{"formula": "Gd,Sc-codoped m-HfO2 (P21/c), 3.12% Gd and 3.12% Sc per cation site, compensating V_O on 1.56% of O sites", "case": "stress-free, one quasi-random Hf30GdScO63 cell", "xc": "DFT-LDA", "remark": "not checked against measurements; 4f levels left out", "calculated bandgap (counting any defect levels) [eV]": 3.61}